Computed values

Crystal, Symmetry, Functional, Result
K₂PF₆Br, "C2/m, #12", DFT-r2SCAN, "electron DOS mass m_de 0.53 m0; effective DOS N_c (T = 300 K) 9.6e+18 cm⁻³; energy difference between the first and second conduction bands 1.75 eV; effective mass of holes 42 m0; m*_DOS,h 32 m0; effective density of states in the valence band at 300 K 4.5e+21 cm⁻³"
NbPb₂Tl₃S₆, "C2/m, #12", r2SCAN+rVV10, "electron DOS mass m_de 4.5 m0; effective DOS N_c (T = 300 K) 2.4e+20 cm⁻³; energy difference between the first and second conduction bands 0.04 eV; effective mass of holes 0.32 m0; m*_DOS,h 0.38 m0; effective density of states in the valence band at 300 K 5.8e+18 cm⁻³"
C18H15BrF3NO, P1, r2SCAN+rVV10, "electron DOS mass m_de 2.9 m0; effective DOS N_c (T = 300 K) 1.3e+20 cm⁻³; energy difference between the first and second conduction bands 0.05 eV; effective mass of holes 5.8 m0; m*_DOS,h 6.5 m0; effective density of states in the valence band at 300 K 4.1e+20 cm⁻³"
BaZnMo2O8, P-3m1, DFT-r2SCAN, "electron DOS mass m_de 14 m0; effective DOS N_c (T = 300 K) 1.3e+21 cm⁻³; energy difference between the first and second conduction bands 0.00 eV; effective mass of holes 2.8 m0; m*_DOS,h 8.3 m0; effective density of states in the valence band at 300 K 6e+20 cm⁻³"
FeLiI₄, "P4̄2c, #112", r2SCAN+U+rVV10, "electron DOS mass m_de 8.9 m0; effective DOS N_c (T = 300 K) 6.6e+20 cm⁻³; CB1–CB2 separation within the CBM spin channel 0.00 eV; effective mass of holes 2.5 m0; m*_DOS,h 3.7 m0; effective density of states in the valence band at 300 K 1.8e+20 cm⁻³"
alpha-WSnO₄, -, DFT-r2SCAN, "electron DOS mass m_de 4.4 m0; effective DOS N_c (T = 300 K) 2.3e+20 cm⁻³; energy difference between the first and second conduction bands 0.00 eV; effective mass of holes 2.8 m0; m*_DOS,h 5.8 m0; effective density of states in the valence band at 300 K 3.5e+20 cm⁻³"
AlCsGeO₄, "Imm2, #44", DFT-r2SCAN, "electron DOS mass m_de 0.42 m0; effective DOS N_c (T = 300 K) 6.9e+18 cm⁻³; energy difference between the first and second conduction bands 1.91 eV; effective mass of holes 11 m0; m*_DOS,h 15 m0; effective density of states in the valence band at 300 K 1.5e+21 cm⁻³"
Cs₃As₂Cl₉, "P3̄m1, #164", r2SCAN+rVV10, "electron DOS mass m_de 1.8 m0; effective DOS N_c (T = 300 K) 5.8e+19 cm⁻³; energy difference between the first and second conduction bands 0.09 eV; effective mass of holes 1.1 m0; m*_DOS,h 1.4 m0; effective density of states in the valence band at 300 K 4.1e+19 cm⁻³"